First-principles data

Li interstitial at the Si-core 90° basal Shockley partial dislocation in hexagonal SiC in P63mc (4H polytype, Burgers vector 1/3⟨1-100⟩, line along ⟨11-20⟩, glide plane (0001), core structure: glide set, with the double-period reconstruction, one defect per 12.3 Å of line) was studied in DFT (r2SCAN), where its d_min(Li–X) in bulk, X = any neighboring atom, charge state +1 equals 1.89 Å and its Löwdin partial charge of Li in the bulk for the +1 charge state equals 0.79 e.